Within HSE06 ΔSCF on r2SCAN geometries, a Zn atom (neighbours O at 1.89, 1.93 and 1.96 Å; nearest metal Ga at 3.12 Å) in In-Ga-Zn oxide (amorphous, 3:1:1 metal atomic ratio) (defect-free quenched configuration #8) (remark: not checked against measurements; a learned potential made the glass) is found to have a ΔE_B(Zn 2p) with respect to the pristine-film Zn average of 0.79 eV.
The metal atom (of those within 4 Å) whose 1s level changes most at interstitial H (charge +1) in amorphous InGaZnO4 was studied in LAK ΔSCF on r2SCAN geometries (remark: not checked against measurements; a learned potential made the glass; without the cell's charged background, about 0.2 eV higher per unit of positive charge; some sites aren't minima in HSE06; some sites include a lasting rearrangement of the glass), where its average Zn 2p binding energy shift for 27 sites occupied by Zn, with respect to the Zn average in the defect-free film equals 0.14 eV, its Zn 2p XPS binding-energy shift from the element's average in the defect-free film (lowest of 27 sites occupied by Zn) equals -0.45 eV, its Zn 2p chemical shift with respect to the average Zn 2p binding energy in the defect-free film, highest of 27 sites where that atom is zinc equals 0.70 eV and its mean Zn 2p core-level binding-energy shift over the 9 sites bonded to 5 O (relative to the Zn mean in the defect-free film) equals 0.09 eV.
Within HSE06 ΔSCF, a Zn atom (bonded to 5 O at 1.94 to 2.29 Å; 3.4 Å from the defect's centre; 0.5 Å into the amorphous InGaZnO4 from the interface) at C on O's site with added H (charge +5; 2.7 Å into the amorphous InGaZnO4 from the interface) in a stack of a-Al2O3/a-InGaZnO4 stack (remark: atoms' shifts narrowly missed their lab check; one small model of the interface; includes a wider rearrangement of the stack; atoms move off their sites) is found to have a Zn 2p chemical shift relative to the same atom in the absence of the defect of 2.07 eV.
Within LAK ΔSCF on r2SCAN geometries, a Zn atom (with a share of the trapped electrons; neighbours O at 2.06, 2.16, 2.21, 2.22 and 2.41 Å; nearest metal Ga at 2.56 Å; 5.58 Å from the defect) at interstitial H (charge -1; as a hydroxyl; nearest metals Ga at 2.4 Å, Ga at 2.6 Å, Zn at 2.7 Å, Ga at 2.8 Å and In at 3.0 Å) in In-Ga-Zn oxide (amorphous, 1:4:1 metal atomic ratio) (remark: not checked against measurements; a learned potential made the glass; it may ionize in a larger cell; metals trap two of the electrons, and in HSE06 such forms are almost never as stable as charge +1; without the cell's charged background, about 0.2 eV higher per unit of positive charge) is found to have a ΔE_B(Zn 2p) with respect to the pristine-film Zn average of -0.28 eV.
Within HSE06 ΔSCF on r2SCAN geometries, a Zn atom (neighbours O at 1.94, 1.97, 2.02 and 2.08 Å; nearest metal In at 3.00 Å; 2.35 Å from the defect) at an O vacancy (charge +2; the missing O was bonded to 1 Ga and 3 Zn; nearest metals Zn at 2.4 Å, Zn at 2.5 Å, Zn at 2.6 Å, Ga at 2.7 Å and In at 3.1 Å) in In-Ga-Zn oxide (amorphous, 3:2:1 metal atomic ratio) (remark: not checked against measurements; a learned potential made the glass; without the cell's charged background, about 0.2 eV higher per unit of positive charge) is found to have a ΔE_B(Zn 2p) with respect to the pristine-film Zn average of 0.28 eV.
A Zn atom (bonded to 2 O at 2.00 to 2.15 Å and 1 Al at 2.77 Å; 1.2 Å from the defect's centre; 0.6 Å into the amorphous InGaZn4O7 from the interface) at an O vacancy (charge 0; 0.1 Å into the amorphous Al2O3 from the interface) in a stack of a-Al2O3/a-InGaZn4O7 stack was studied in r2SCAN ΔSCF on HSE06 geometries (remark: atoms' shifts narrowly missed their lab check; one small model of the interface; includes a wider rearrangement of the stack), where its Zn 2p chemical shift relative to the same atom in the absence of the defect equals -0.15 eV.
A Zn atom (neighbours O at 1.95, 1.96, 2.01 and 2.07 Å; nearest metal Zn at 2.89 Å) in amorphous In-Zn oxide (In:Zn = 2:1) (defect-free, quenched sample 4) was studied in LAK ΔSCF on r2SCAN geometries (remark: not checked against measurements; a learned potential made the glass), where its ΔE_B(Zn 2p) with respect to the pristine-film Zn average equals -0.08 eV.
A Zn atom (neighbours O at 1.92, 2.01, 2.14 and 2.25 Å; H at 1.69 Å; nearest metal Zn at 2.80 Å; 1.69 Å from the defect) at an O vacancy holding one H (charge +1; as H on metal; the missing O was bonded to 1 In and 3 Zn; nearest metals Zn at 1.7 Å, Zn at 2.0 Å, Zn at 2.3 Å, In at 2.8 Å and In at 3.1 Å) in a-In-Zn-O (cation ratio In:Zn = 1:2) was studied in LAK ΔSCF on r2SCAN geometries (remark: not checked against measurements; a learned potential made the glass; includes a lasting rearrangement of the glass; without the cell's charged background, about 0.2 eV higher per unit of positive charge), where its ΔE_B(Zn 2p) with respect to the pristine-film Zn average equals 0.11 eV.
Within LAK ΔSCF on r2SCAN geometries, a Zn atom (neighbours O at 1.93, 1.98, 2.00 and 2.06 Å; nearest metal Zn at 2.76 Å) in a-In-Zn-O (cation ratio In:Zn = 1:5) (defect-free quenched configuration #5) (remark: not checked against measurements; a learned potential made the glass) is found to have a ΔE_B(Zn 2p) with respect to the pristine-film Zn average of -0.07 eV.
Within HSE06 ΔSCF on r2SCAN geometries, a Zn atom (neighbours O at 1.93, 2.00 and 2.05 Å; H at 1.66 Å; nearest metal Zn at 2.92 Å; 1.66 Å from the defect) at an O vacancy holding two H (charge 0; as two H on metals; the missing O was bonded to 4 Zn; nearest metals Zn at 1.8 Å, Zn at 2.1 Å, Zn at 2.4 Å, Zn at 2.8 Å and Ga at 3.4 Å) in In-Ga-Zn oxide (amorphous, 1:3:6 metal atomic ratio) (remark: not checked against measurements; a learned potential made the glass) is found to have a ΔE_B(Zn 2p) with respect to the pristine-film Zn average of 0.21 eV.
Within LAK ΔSCF on r2SCAN geometries, the metal atom (of those within 4 Å) whose 1s level changes most at an O vacancy (charge +2) in In-Ga-Zn oxide (amorphous, 5:1:3 metal atomic ratio) (remark: not checked against measurements; a learned potential made the glass; without the cell's charged background, about 0.2 eV higher per unit of positive charge; most sites include a lasting rearrangement of the glass) is found to have an average Zn 2p binding energy shift for 13 sites occupied by Zn, with respect to the Zn average in the defect-free film of 0.45 eV, a Zn 2p XPS binding-energy shift from the element's average in the defect-free film (lowest of 13 sites occupied by Zn) of -0.63 eV, a Zn 2p chemical shift with respect to the average Zn 2p binding energy in the defect-free film, highest of 13 sites where that atom is zinc of 1.22 eV, a mean Zn 2p core-level binding-energy shift over the 6 sites bonded to 3 O (relative to the Zn mean in the defect-free film) of 0.89 eV and a mean Zn 2p core-level binding-energy shift over the 6 sites bonded to 4 O (relative to the Zn mean in the defect-free film) of 0.09 eV.
A Zn atom (neighbours O at 1.88, 1.89 and 1.90 Å; nearest metal Zn at 2.80 Å; 2.51 Å from the defect) at an O vacancy (charge +2; the missing O was bonded to 2 Ga and 1 Zn; nearest metals Zn at 2.5 Å, Ga at 2.9 Å, Ga at 2.9 Å, Zn at 2.9 Å and Ga at 3.1 Å) in a-Ga-Zn-O (cation ratio Ga:Zn = 1:1) was studied in HSE06 ΔSCF on r2SCAN geometries (remark: not checked against measurements; a learned potential made the glass; includes a lasting rearrangement of the glass; without the cell's charged background, about 0.2 eV higher per unit of positive charge), where its ΔE_B(Zn 2p) with respect to the pristine-film Zn average equals 0.96 eV.